Calculations on B on C's site next to a vacancy of C in 3C-SiC in F-43m (3C polytype, charge 0, spin 1/2, about Cs symmetry, nucleus: C with 4 Si at 1.86 to 1.89 Å, 3.72 Å from the atom with the most spin, mean of 2 alike) with r2SCAN on HSE06 geometries yield a net spin within the atom's Voronoi cell of 0.027 electrons.
Calculations on a silver-on-hafnium substitution in monoclinic HfO2 in P2_1/c (charge -2, spin 1/2, about C1 symmetry, nucleus: Hf with 7 O at 1.99 to 2.27 Å, 3.7 Å from the atom with the most spin) with PBEsol on HSE06 geometries yield a net spin within the atom's Voronoi cell of 0.006 electrons.